compound, space group, case, theory, remark, result, observed
CH3CO → CO + CH3 (gas phase), -, parent molecule: acetyl radical, ωB97M-V//ωB97X-D3(BJ), not checked against measurements, bond cleavage energy at 0 K 0.45 eV, -
InGaZnO4 in a low-density amorphous state at 5.24 g/cm³, -, "O vacancy (charge +1; the missing O was bonded to 1 In and 3 Zn; nearest metals In at 1.9 Å, Zn at 2.3 Å, Zn at 2.3 Å, Zn at 2.5 Å and Ga at 3.8 Å)", LAK on r2SCAN geometries, not checked against measurements; a learned potential made the glass; this form is never the stable one in HSE06, "standard deviation of the full EPR spectrum due to In, Ga and H hyperfine splittings 311.1 mT; RMS field spread σ_B of the whole In, Ga and H EPR hyperfine pattern about its center of gravity (largest single-nucleus contribution excluded) 8.6 mT; unpaired-spin participation ratio relative to the cell size (about 170 atoms) 0.044", -
amorphous Si3N4 slab terminated by F (4.3 per nm²) and NH (4.3 per nm²), -, "reaction N-H* + HfCl4 → N-HfCl3* + HCl, 1.16 nm² supercell, gas pressure 10 Pa", transition-state theory on HSE06-D3(BJ)//r2SCAN+rVV10, r2SCAN+rVV10 missed its lab check on sticking probabilities; its edge-sharing tetrahedra may be unusually reactive; one patch of a glass that a learned potential made; the slab has a lower form; with estimated vibrations, Arrhenius activation energy of the reaction from the adsorbed state at 250 °C 1.05 eV; log10 of the rate constant from the adsorbed state in s⁻¹ at 250 °C 2.9; log10(k_rev/s⁻¹) at 250 °C 10.2; decadic logarithm of the reaction probability per incident molecule at 250 °C -3.8, -
gas-phase ion-pair formation e⁻ + AlMe(OiPr) → Al(OiPr)⁺ + CH3⁻ + e⁻, -, -, r2SCAN-D4//ωB97X-D3(BJ), not checked against measurements, thermochemical threshold at 0 K 9.92 eV, -
Ruddlesden-Popper Sr2ZrO4, -, "stress-free, space group P42/ncm, the ideal Ruddlesden-Popper cell's axes a ≤ b, single domain at 0 K and fixed strain", r2SCAN+rVV10 with PBEsol's Born charges and ε∞, not checked against measurements, "ΔD/(ε_0 ΔE) along b between E = ±1 MV/cm 25.1; induced dielectric polarization P_ind (E ∥ b, 1 MV/cm) 2.14 μC/cm²; b-axis energy storage density (ESD) at 1 MV/cm 1.06 J/cm³", -
excess Au atom in non-crystalline W2C, -, "largest interstitial voids as initial sites, relaxed, arithmetic mean over sites", RPBE on r2SCAN geometries, the same calculation in r2SCAN missed its lab check; a learned potential made the glass; the glass settled further at some sites; single hops understate the barrier to diffusion, "min E_m (single hop) 1.99 eV; solution energy at the saddle point of the lowest-barrier hop, relative to bulk Au 4.15 eV", -
tetragonal (P42/nmc) HfO2 with Ga on 18.8% of the cation sites and compensating vacancies on 4.69% of the O sites, -, "stress-free, one quasi-random Hf26Ga6O61 cell", hybrid DFT (HSE06), "not checked against measurements; the tetragonal cell is distorted, and is tetragonal only on average", computed band gap (counting any defect levels) 5.66 eV, -
a Ge dangling bond (backed by three Ge) near the interface of GeO2 on Ge(001), -, "0.9 Å into the Ge from interface 1, total charge +1, reaction: Ge-H + H on an anion → bare Ge + H2", r2SCAN + harmonic transition-state theory, one path at one site in one model; a lower spin state wasn't relaxed; only H's modes are counted; no tunnelling; not checked against measurements, hydrogen-to-deuterium isotope effect on the forward reaction rate at 125 °C 2.3; hydrogen-to-deuterium isotope effect on the forward reaction rate at 400 °C 1.5, -
aqueous Si-Ge scission with OH⁻ as the etching species (SiH(GeH3)(OH)-GeH3 cluster for SiGe), -, "3 additional explicit water molecules, 1 M etchant, associative mechanism", r2SCAN-D4/SMD//B3LYP-D4, this method missed its lab check; ωB97M-V's barriers for Ge and SiGe are far above those from measured etch rates, largest free energy barrier at 25 °C measured from the reactants or any preceding minimum 53.6 kJ/mol; log10 of the pseudo-first-order Eyring rate constant per bond in s⁻¹ at 25 °C and 1 mol/L etchant 3.4, -
adsorbed CoH(PF3)3 on Co(0001), -, -, RPBE//rev-vdW-DF2, "the same calculation in rev-vdW-DF2 missed its lab check; some starts fell apart, so it may be short-lived", "reaction energy to form it from solid cobalt and gaseous HF, PH3 and H2 -4.44 eV", -
AlRu, Pm-3m, "(2 -1 1) face, unreconstructed, vicinal to Al-ended (100), second lowest-energy edge termination in PBEsol at midway chemical potentials, whose least coordinated atom is Al with 4 neighbours, with 1 more Al atom per period than the crystal and its terraces would have", DFT-PBEsol, not checked against measurements, workfunction 4.09 eV, -
β-Ga2O3, C2/m, "C on O's site next to Zn on Ga's site, charge +3, at a 4-fold site of Ga and a 3-fold site of O, C1 symmetry, local vibrational mode: the highest of 3, mainly a stretch of O-C", DFT (r2SCAN), -, fraction of the mode's kinetic energy localized on the defect's C atom 0.73; fractional contribution to the kinetic energy of the mode from one oxygen atom located 1.27 Å from the defect carbon 0.20; fractional contribution to the kinetic energy of the mode from one oxygen atom located 1.29 Å from the defect carbon 0.04, -
reaction PH* → H* + P* on Ni/Si-terminated NiSi(010) (axes b < a < c), -, -, rev-vdW-DF2, not checked against measurements, "energy change of the surface reaction, each species adsorbed on its own -0.47 eV", -
[Cd(C2H6O7P2)(H2O)4] in water, -, "octahedral, singlet, ligand bound by 2 phosphoryl O, protonated at alcohol O and phosphoryl O ×2; ligand, in any protonation state: 1-hydroxyethane-1,1-diphosphonate", ωB97M-V/SMD//B3LYP-D4 with no outer waters, -, "IAO partial charge of Cd 1.59 e; intrinsic atomic orbital charge on the 1-hydroxyethane-1,1-diphosphonate ligand -1.68 e; IAO charge per coordinated H2O (avg.) 0.02 e; partial charge on the most positive H atom from intrinsic atomic orbital analysis 0.433 e", -
A-La2O3, -, "Zn_La center, μ_tot(q = -2) = 1 μB, μ_tot(q = -3) = 0 μB", HISS, one charge is never the lowest (negative U); the host also self-traps holes; such values missed their lab check, full width at half maximum of the emission band at 0 K for hole capture at charge -3 0.48 eV, -
Al7BN8, Cm, "In on Al's site, an ordered alloy, on the 4b site with 4 N neighbours at a mean 1.90 Å", hybrid DFT (HSE06), -, "nearest-neighbour In–N distance, charge state -1 2.09 Å; off-center displacement of In (charge state -1) 0.14 Å; nearest-neighbour In–N distance, charge state -2 2.13 Å; off-center displacement of In (charge state -2) 0.23 Å", -
InPd, Pm-3m, -, RPBE, -, unit-cell parameter a 3.3396 Å, a = 3.22 Å (CsCl type)
an isolated pair of neutral B and Nb atoms, -, "lowest electronic state found, classical scattering by the repulsive part of the potential, by centre-of-mass energy", scalar-relativistic r2SCAN, not checked against measurements, cross section for momentum transfer at an energy of 100 eV 2.36 Å²; cross section for momentum transfer at an energy of 300 eV 1.34 Å²; cross section for momentum transfer at an energy of 1000 eV 0.605 Å²; cross section for momentum transfer at an energy of 3000 eV 0.256 Å², -
gaseous GaH2Br, -, name: bromodihydridogallium, ωB97X-D3(BJ), -, Hirshfeld charge of the gallium atom 0.43 e; charge on each hydrogen atom by Hirshfeld partitioning -0.11 e; Hirshfeld charge of the bromine atom -0.21 e, -
SiH2I2 adsorbed on Si-terminated tetragonal MoSi2(112), -, -, detailed balance with unit sticking on rev-vdW-DF2, this method missed its lab check on binding energies, log10 of the desorption rate constant in s⁻¹ at 200 °C 10.6; log10 of the desorption rate constant in s⁻¹ at 300 °C 11.6; log10 of the desorption rate constant in s⁻¹ at 400 °C 12.3, -
reaction GaH(AsH3)(g) + e⁻ → GaH⁺(g) + AsH3(g) + 2e⁻, -, -, CCSD(T)//ωB97X-D3(BJ), not checked against measurements, thermochemical threshold at 0 K 8.63 eV, -
gaseous GeF2(NH2)⁺, -, "singlet, cation of: amidodifluorogermanium", ωB97X-D3(BJ), -, distance from central Ge to ligand F 1.665 Å; Ge–N interatomic distance 1.714 Å; fluorine–germanium–fluorine angle 115 degrees; ∠F–Ge–N 123 degrees, -
F_Si defect 0.6 Å beneath the Ni-terminated (100) surface of δ-Ni2Si, -, "b < a < c setting, F relaxes off-site", RPBE on rescaled rev-vdW-DF2 geometries, the same calculation in rev-vdW-DF2 missed its lab check on pure metals; the clean slab may be magnetic, "substitution energy of F for Si (F referenced to gas-phase HF minus ½ H2, Si to solid Si) 1.97 eV", -
"InSe monolayer, free-standing, with one top-side Se point vacancy and one Co atom", -, -, HSE06+rVV10 on r2SCAN+rVV10 geometries, not checked against measurements, "permeation barrier across the sheet, referenced to the lowest-energy site 1.67 eV", -